Simulation summary

With DFT (r2SCAN), we obtain for K3Cu3S4 [P-6m2] a density of 2.95 g/cm³, an energy above competing phases of 103 meV/atom, a cohesive energy of 3.35 eV/atom and a states at Fermi level of 0.42 per eV per atom.

Calculations on Ca3Co(CN)3 [P63/m] with DFT (r2SCAN) yield a density of 2.81 g/cm³, an energy above competing phases of -16 meV/atom and a cohesive energy of 5.54 eV/atom.

Calculations on Hg6GeSe [P3m1] with r2SCAN+rVV10 yield a density of 10.63 g/cm³, an energy above competing phases of 88 meV/atom, a cohesive energy of 1.38 eV/atom and a states at Fermi level of 0.21 per eV per atom.

Calculations on Ba5Ga intermetallic [P4/mmm] with DFT (LDA) yield a density of 4.66 g/cm³ and a states at Fermi level of 1.57 per eV per atom.

Calculations on Cu6S5 [R-3] with DFT (r2SCAN) yield a density of 4.86 g/cm³, a cohesive energy of 3.51 eV/atom and a states at Fermi level of 0.762 per eV per atom.

With DFT (r2SCAN), we obtain for La3Al intermetallic [Pm-3m] a density of 5.95 g/cm³, an energy above competing phases of 39 meV/atom, a cohesive energy of 4.07 eV/atom and a states at Fermi level of 1.45 per eV per atom. In experiments on La3Al (Pm-3m), the density is 5.576 g/cm³ (cubic, X-ray density).

With DFT (r2SCAN), we obtain for β-VO(PO4) a density of 3.28 g/cm³, an energy above competing phases of -72 meV/atom and a cohesive energy of 5.61 eV/atom.

Calculations on Tl4GeO4 [I41/a] with DFT (r2SCAN) yield a density of 7.62 g/cm³ and an energy above competing phases of 17 meV/atom.